First-principles data

orthorhombic P2WO6 in No. 64 by DFT (LDA) → lowest optical phonon at the zone centre (negative if imaginary) -64.92 cm⁻¹
Al2TaNbO8 in Cm, -3% biaxial strain in the (001) plane by DFT (PBE) → longest distance from Al to its first shell of neighbours 1.932 Å, strain normal to the (001) plane 4.332 %